Simulation summary

Crystal  System  Method  Remark  Classical activation energy for electron capture at charge +3, from the CC diagram [eV]  Activation barrier for capture of an electron at charge +3, Marcus model [eV]
baddeleyite-type HfO2  Mo_i defect, net spin 1 μB at charge +3 and 2 μB at charge +2, in a metastable form at charge +3  DFT (r2SCAN)  such barriers missed their lab check, and real ones can be far lower  1.01  0.93